First-principles data

Bi2SnMg [Pmmn] by r²SCAN → calculated band gap 0.0 eV
GePb4C4Sn [I-4] by r2SCAN+D3(BJ) → calculated band gap 0.0 eV
Pb5S2SeTe2 [I4mm], under an applied pressure of 6 GPa by GW (G0W0 from HSE06) (remark: doubtful) → calculated band gap 0.3 eV
Hg2TeS [P1], under uniaxial strain of +3.6% in the [100] direction by evGW0@r2SCAN → calculated band gap 1.5 eV